Computed values

HfZrBiSb in P-3m1, (11-20) surface, 4.1 Å film by LDA -> electron work function 4.5 eV
Ga5Zn2Ag4 in C2/m, (100)-oriented surface, d_slab = 9.5 Å by PBEsol -> electron work function 4.3 eV
ULaAs2 in P4/mmm, (110)-oriented surface, d_slab = 11.8 Å by PBEsol -> electron work function 3.4 eV
Y3CBi in P6_3/mmc, (10-10)-oriented surface, d_slab = 5.8 Å by MVS -> electron work function 3.5 eV
IrLaMgGe2, (100) film, about 12 Å thick, with yttrium in place of the outermost lanthanum by PBEsol -> electron work function 3.9 eV
Co2VSi3 in R3m, (11-20)-oriented surface, d_slab = 3.7 Å by HISS -> electron work function 4.6 eV
Hf6Sn2Ge, (10-10) film, about 13 Å thick (on the ordered crystal's own axes) by SCAN+rVV10 -> electron work function 4.1 eV
In5P3As2 in R-3m, (11-20)-oriented surface, d_slab = 5.8 Å by r2SCAN -> electron work function 4.6 eV
Al3Co in P6_3/mmc, (0001)-oriented surface, d_slab = 3.7 Å by r²SCAN+rVV10 -> electron work function 4.0 eV
MoTi2Ge6 in C222, (001)-oriented surface, d_slab = 20.1 Å by PBEsol -> electron work function 4.0 eV
Ti2Mo in I4/mmm, (001) surface, 14.1 Å film by LDA -> electron work function 3.7 eV
NiPt2PdGe2 in P3m1, (11-20)-oriented surface, d_slab = 8.0 Å by HISS -> electron work function 4.9 eV
AgY2Se in Cmcm, (110)-oriented surface, d_slab = 11.7 Å by r²SCAN+SOC -> electron work function 2.8 eV
Hf4C3 in R-3m, (11-20)-oriented surface, d_slab = 4.9 Å by r²SCAN+SOC -> electron work function 3.4 eV
Fe2Mn5 in C2/c, (100)-oriented surface, d_slab = 10.7 Å by PBEsol (remark: doubtful) -> electron work function 4.0 eV
PdIr2Fe in R-3m, (11-20)-oriented surface, d_slab = 8.1 Å by r2SCAN (remark: doubtful) -> electron work function 4.6 eV